orthorhombic CrK₃H₇ [Fmm2] by DFT-r2SCAN => d_NN(Cr–H) 1.64 Å, d_NN(K–H) 2.56 Å
tetragonal Rh₃MnCa₂As₄ [P4̄m2] by DFT-r2SCAN => d_NN(Rh–As) 2.44 Å, d_NN(Mn–As) 2.56 Å, d_NN(Ca–As) 3.22 Å